Compound, Symmetry, System, Method, Result, lab value
Ca₂₄CrRu₅O₃₆, No. 147, -, DFT (r2SCAN), formation energy -2.73 eV per atom, -
BiSbS₃, No. 62, -, hybrid DFT (HSE06), calculated least direct gap 1.78 eV, -
alpha-NbO2, I41/a, -, G0W0 with spin-orbit coupling, calculated band gap 1.26 eV, band gap = 0.88 eV
Ta3NbS6, P6322, -, DFT (r2SCAN), formation energy -1.28 eV per atom, -
Ba₃Sc₂O₆, No. 139, (001) slab, band alignment in G0W0 (on r2SCAN's bands), ionisation energy by G0W0 at the most stable face 5.18 eV, -
Hg₄BeSe₅, No. 82, (110) slab, DFT (r2SCAN), surface energy 0.30 J/m², -
Cr₅B₃, No. 140, "(114) slab, spin polarisation off", DFT (r2SCAN), surface energy 3.71 J/m², -
Fe₂CoB₂, No. 127, (301) slab, DFT (r2SCAN), work function 4.89 eV, -